Calculated properties

iPrOH adsorbed on bare Ru(0001), non-dissociative adsorption, θ = 0.99 nm⁻² / vdW-DF2 / shortest adsorbate–surface O–Ru distance 2.37 Å
one absorbed water molecule (undissociated or split into a hydroxyl pair) in an amorphous oxide with cation ratio In:Ga:Zn = 5:1:3, at a site beside a void where it rests at charge 0 as two hydroxyls, with O bonded to In at 2.15 Å, In at 2.31 Å, and O bonded to Zn at 2.25 Å, In at 2.35 Å, In at 2.42 Å / HISS (remark: a learned potential made the glass; not checked against measurements, and a related check on crystals missed; one site in one model; includes a lasting rearrangement of the glass) / energy difference ΔE (two hydroxyls minus intact molecule) -1.24 eV
aqueous species H$_3$PO$_2$, singlet, protonated at O; ligand, in any protonation state: hypophosphite / B3LYP-D4/C-PCM with no outer waters / O-H bond distance (most positive H) 0.975 Å / vibrational ZPE 97.7 kJ/mol
aqueous conversion of [TiO(C2H5NO2)(H2O)4]²⁺ (distorted octahedral, singlet, ligand bound by 1 carboxyl O, protonated at amine N) to [Ti(C2H6NO2)(OH)3(H2O)2]²⁺ (octahedral, singlet, ligand bound by 1 carboxyl O, protonated at amine N and carboxyl O), balanced by liquid water; ligand, in any protonation state: glycinate / r2SCAN-D4/SMD//B3LYP-D4 with no outer waters (remark: not checked against measurements) / ΔG°(25 °C) -13.7 kJ/mol
RhH(CO)2 adsorbed on Al/Rh-terminated RhAl(110) / rev-vdW-DF2 / adsorbate Rh–H bond length 1.81 Å
amorphous phase of Ta$_2$O$_5$, reaction Ta-O + NH3 → Ta-NH2 + H-O of one molecule with one Ta-O bond, one bond selected for low E$_{TS}$, r = 2.04 Å, CN(attacked Ta) = 6 O, CN(leaving O) = 2 Ta, θ(Ta–O–Ta) = 159° / r2SCAN+rVV10 (remark: not checked against measurements; a learned potential made the glass; other bonds change too; the search is unsure in glasses with a metal; includes a lasting rearrangement of the glass) / reactant complex energy with respect to the isolated molecule and the empty glass -0.79 eV
wurtzite-structure AlN with 16.7% of its cation sites occupied by In, (0001) film, -3% epitaxial strain, one Al$_{40}$In$_8$N$_{48}$ SQS supercell / LDA (remark: not checked against measurements) / stiffened longitudinal acoustic velocity along c 10.04 km/s
wurtzite-structure GaN with 8.33% of its cation sites occupied by Er, zero pressure, single Ga$_{44}$Er$_4$N$_{48}$ SQS realization, uniform (no nucleation or domain walls) switching through the layered hexagonal structure / r2SCAN+rVV10 (remark: not checked against measurements) / polarization switching barrier 417.1 meV per formula unit / energy difference between the reversed and initial states at fixed dopant positions 0.2 meV per formula unit / spontaneous polarisation along c, taken as half the switched charge 127.8 μC cm⁻²
YPdPb in P-62m, r2SCAN structure / r2SCAN / areal ballistic conductance for transport normal to the (0001) plane 0.438 ×10¹⁵ S/m² / areal ballistic conductance for transport normal to the (10-10) plane 0.162 ×10¹⁵ S/m² / areal ballistic conductance for transport normal to the (11-20) plane 0.160 ×10¹⁵ S/m² / areal ballistic conductance for transport normal to the (10-11) plane 0.393 ×10¹⁵ S/m²
HfSiO4 in I41/amd, P on Si's site, net spin 1 μB at charge -4 and 0 μB at charge -5 / r2SCAN (remark: it has rearranged away from the named sites; one charge is never the lowest (negative U); an unsure charge correction; such values missed their lab check) / structural relaxation energy of the q = -4 state from the atomic positions of the q = -5 state 1.81 eV / structural relaxation energy of the q = -5 state from the atomic positions of the q = -4 state 1.61 eV
amorphous multicomponent oxide with In, Ga and Zn cations in a mole ratio of 5:1:6, O atom (bonded to 3 In and 1 Zn at 1.94 to 2.29 Å), sample 1, generated by quenching, no defect introduced / r2SCAN with semicore states (remark: such values missed their lab check; a learned potential made the glass) / C_Q (e²qQ/h) of ¹⁷O 2.02 MHz
reaction cyclo[CH(SiCl3)CHCHCHCH]* → cyclo[CH(SiCl2)CHCHCHCH]* + Cl* on Si-terminated hexagonal MoSi2(10-11) / harmonic transition-state theory on optB88-vdW//rev-vdW-DF2 (remark: the same calculation in rev-vdW-DF2 missed its lab check on barriers; the barrier may be too low, as DFT didn't follow the whole path) / log10 of the forward rate coefficient in s⁻¹ at 200 °C -2.1 / log10 of the forward rate coefficient in s⁻¹ at 300 °C 0.5 / log10 of the forward rate coefficient in s⁻¹ at 400 °C 2.4 / common logarithm of the rate constant of the back reaction in s⁻¹ per site, at 300 °C and unit coverages -6.9 / base-10 logarithm of the reactive sticking coefficient at 300 °C -6.0
amorphous In-Ga-Zn oxide (In:Ga:Zn = 10:1:1), O atom (bonded to 4 In; 3.84 Å from the defect) at interstitial H (charge +1; as a hydroxyl; nearest metals In at 2.6 Å, In at 2.7 Å, In at 2.7 Å, Ga at 2.9 Å and In at 3.0 Å) / r2SCAN (remark: not checked against measurements; a learned potential made the glass; without the cell's charged background, about 0.2 eV higher per unit of positive charge; with the core hole its sign may differ) / O 1s BE shift (initial state only) vs. mean O BE of the defect-free film 0.26 eV / initial-state O 1s core-level binding energy shift relative to the same atom in the defect-free structure -0.02 eV
W (wolfram) in Im-3m, No. 229, (320)-oriented surface, unreconstructed (110) vicinal / r2SCAN+rVV10 on rescaled PBEsol geometries (remark: not checked against measurements) / γ$_{surf}$ 4.24 J m-2 [expt.: W (bcc, Im-3m): mean surface energy = 2.8 J/m²]
CH$_3$C(C)CH* → CH$_3$CCH* + C* on Al/Ni-terminated NiAl(110) / optB88-vdW//rev-vdW-DF2 (remark: not checked against measurements) / ΔE of reaction with adsorbates at infinite separation 0.05 eV
wurtzite gallium mononitride in P6$_3$mc, No. 186, N self-interstitial, total magnetization (μB): 1 for q = 0, 0 for q = -1 / HISS (remark: such values missed their lab check) / emission linewidth at 0 K for hole capture by the -1 charge state 0.48 eV
gadolinium and cerium co-doped monoclinic ZrO$_2$ (P21/c) on 6.25% and 3.12% of cation sites respectively, with 1.56% of O sites vacant for charge compensation, zero pressure, one Zr$_{29}$Gd$_2$CeO$_{63}$ SQS / PBEsol (remark: not checked against measurements) / ε$_∞$ (mean) 5.32
gaseous MoBr4, name: molybdenum tetrabromide / ωB97M-V//ωB97X-D3(BJ) (remark: not checked against measurements; unsure, as CCSD(T) disagrees) / vertical ionisation energy (VIE) 8.76 eV
a parallel bilayer of WSe2 in AbA BcB stacking, under a vertical pressure of 2 GPa, sites lettered from the bottom, anions in capitals / HSE06 on r2SCAN+rVV10 geometries (remark: not checked against measurements) / valence band splitting at the K point (top two bands) 84 meV / avg. ESP at upper-layer atoms minus avg. ESP at lower-layer atoms -69.0 mV
NH$_2$/fluorinated m-ZrO$_2$(-111) (18.0 F nm⁻²), non-dissociative adsorption, θ = 0.75 nm⁻² / r2SCAN+rVV10 (remark: the surface is metastable, as it has a lower form) / energy cost of deforming the surface to its adsorbed geometry 0.37 eV / molecular deformation energy on adsorption 0.03 eV / interaction energy of the strained adsorbate and surface in the distortion/interaction analysis -1.51 eV / dispersion component of the adsorption energy from the nonlocal correlation functional -0.16 eV / adsorption-induced change in zero-point energy 0.13 eV / largest harmonic wavenumber of the adsorbed species 3532 cm⁻¹
amorphous In-Ga-Zn oxide (In:Ga:Zn = 3:1:2), O atom (bonded to 2 Ga and 2 Zn; 3.57 Å from the defect) at an O vacancy holding two H (charge 0; as two H on metals; the missing O was bonded to 2 In, 1 Ga and 1 Zn; nearest metals In at 2.1 Å, In at 2.1 Å, Ga at 2.3 Å, Zn at 2.8 Å and Ga at 3.3 Å) / r2SCAN (remark: such values missed their lab check; a learned potential made the glass; includes a lasting rearrangement of the glass) / C_Q (e²qQ/h) of ¹⁷O -3.57 MHz / η (EFG) 0.61
the gas-phase dissociation CF3OCH3⁻ (in loosely held pieces) → CH3OCF2⁻ (rearranged) + F, parent molecule: methyl trifluoromethyl ether / ωB97M-V//ωB97X-D3(BJ) (remark: not checked against measurements) / dissociation energy (T = 0 K) 2.05 eV
gaseous SiFCl2Br, name: bromodichlorofluorosilane / ωB97M-V//ωB97X-D3(BJ) (remark: not checked against measurements) / adiabatic EA 0.79 eV / anion vertical electron detachment energy (VEDE) 2.80 eV
methylated amorphous SiO2 (a model of SiOCH), with 2.8 Si-CH3 and 1.4 OH per nm², carrying the product of O-H* + Ru(EtCp)2 → O-Ru(EtCp)* + EtCpH, H2 adsorbed, 1.45 nm² periodic slab model / ωB97M-V//r2SCAN+rVV10 (remark: not checked against measurements; one patch of a glass that a learned potential made; the precursor's own reaction is doubtful; the slab may have a lower form) / energy change on adsorption of the intact molecule (negative if bound) -0.49 eV